DFT results

Q: What does r2SCAN+rVV10 give for Ni4PtO6 (P2/m, no. 10)?
A: The largest atomic moment is 1.56 μB, the magnetisation is 0.00 T and the lead of parallel spins over the best other order is -73 meV per magnetic atom.

Task: estimate the r2SCAN result for rocksalt EuTe.
Answer: largest atomic moment 6.90 μB, magnetisation 1.16 T, size of the spin polarisation at Fermi level 100 % and lead of parallel spins over the best other order 8 meV per magnetic atom
In the lab, it shows an ordered moment of 6.94 μB (NaCl type, for Eu, extrapolated to 0 K).

Task: estimate the r2SCAN+rVV10 result for CoV3O6 (R3).
Answer: largest atomic moment 2.44 μB, magnetisation 0.24 T, size of the spin polarisation at Fermi level 100 % and lead of parallel spins over the best other order -93.6 meV per magnetic atom

Q: What does PBE give for In2VI4 (Pbam, no. 55)?
A: The largest atomic moment is 2.61 μB, the magnetisation is 0.12 T and the lead of parallel spins over the best other order is 0.0 meV per magnetic atom.